Computed values

non-crystalline InGaZnO4, O atom (bonded to 1 In and 3 Zn; 3.57 Å from the defect) at interstitial H (charge -1; as a hydroxyl; nearest metals Ga at 2.4 Å, Ga at 2.4 Å, Zn at 2.6 Å, Zn at 3.1 Å and Zn at 3.1 Å); r2SCAN meta-GGA (remark: not checked against measurements; a learned potential made the glass; metals trap two of the electrons, and in HSE06 such forms are almost never as stable as charge +1; includes a lasting rearrangement of the glass; without the cell's charged background, about 0.2 eV higher per unit of positive charge; with the core hole its sign may differ); O 1s binding energy shift without final-state effects, relative to the O average in the defect-free film 0.19 eV; defect-induced initial-state shift in the O 1s binding energy of the same atom 0.08 eV